the Fe-Zn-Ga compound Fe5ZnGa2 in I4/mmm was studied in r2SCAN, where its electric field gradient Vzz at Zn equals -5.14 ×10²¹ V/m², its asymmetry parameter η of the Zn EFG tensor equals 0.00, its magnitude of the Zn quadrupole coupling constant equals 15.2 MHz, its highest Zn NQR frequency equals 4.55 MHz, its electric field gradient Vzz at Ga equals 4.70 ×10²¹ V/m² and its asymmetry parameter η of the Ga EFG tensor equals 0.01.

Within r2SCAN+U, MnTiO3 (manganese titanium oxide) in R-3c is found to have an electric field gradient Vzz at Mn of 9.62 ×10²¹ V/m², an asymmetry parameter η of the Mn EFG tensor of 0.02, a magnitude of the Mn quadrupole coupling constant of 76.8 MHz, a highest Mn NQR frequency of 23.0 MHz, an electric field gradient Vzz at Ti of 0.45 ×10²¹ V/m² and an asymmetry parameter η of the Ti EFG tensor of 0.10.